Calculations on cubic silicon(110)/rhombohedral Y6WO12(01-12), fit 2 with r2SCAN+rVV10 with HSE06 band edges yield a valence band lineup (Si measured from Y6WO12) of 2.45 eV and a conduction band lineup (Si measured from Y6WO12) of -0.856 eV.

With r2SCAN+rVV10 with HSE06 band edges, we obtain for trigonal lithium hexafluorozirconate (10-10)/orthorhombic germanium difluoride (101) a valence band lineup (Li2ZrF6 measured from GeF2) of -3.06 eV and a conduction band lineup (Li2ZrF6 measured from GeF2) of 0.778 eV.

With r2SCAN+rVV10 with HSE06 band edges, we obtain for Fm-3m NaF(100) on F-43m BN(100) a valence band lineup (NaF measured from BN) of -4.67 eV and a conduction band lineup (NaF measured from BN) of -1.63 eV.

With r2SCAN+rVV10 with HSE06 band edges, we obtain for R-3m Ba3As2O8(0001) on F-43m CdS(110) a valence band lineup (Ba3As2O8 measured from CdS) of -0.749 eV and a conduction band lineup (Ba3As2O8 measured from CdS) of 3.41 eV.